Simulation summary

Compound; Space group; System; Theory; Result
TiLaSbS₆; P-1; -; r2SCAN+rVV10; "calculated density 4.12 g/cm³; energy above the lowest-energy combination of other phases 111 meV/atom; crystal binding energy relative to isolated atoms 4.59 eV per atom; DOS at the Fermi level 0.04 per eV per atom"
W₂V₃C₃; I4/mmm; -; GGA-PBEsol; "calculated density 10.82 g/cm³; energy above the lowest-energy combination of other phases 136 meV/atom; DOS at the Fermi level 0.72 per eV per atom"
Cu₃VP₂; P2₁; -; r2SCAN+rVV10; "calculated density 6.62 g/cm³; energy above the lowest-energy combination of other phases 54 meV/atom; crystal binding energy relative to isolated atoms 4.39 eV per atom; DOS at the Fermi level 0.33 per eV per atom"
h-ditungsten trinitride; -; without spin polarization; r²SCAN; "calculated density 11.80 g/cm³; crystal binding energy relative to isolated atoms 6.25 eV per atom; DOS at the Fermi level 0.371 per eV per atom"